amorphous-phase Si$_4$O$_5$N$_2$, reaction Si-N + HBr → Si-Br + H-N of one molecule with one Si-N bond, one representative bond, length 1.73 Å, reacting Si center with 2 O and 2 N neighbors, departing N with 3 Si at 123° and 125° relative to the bond by PBE0-D3(BJ) on r2SCAN+rVV10 geometries (remark: not checked against measurements; a learned potential made the glass) => energy of the molecule beside the bond before it reacts (relative to the free gas and the empty glass) 0.77 eV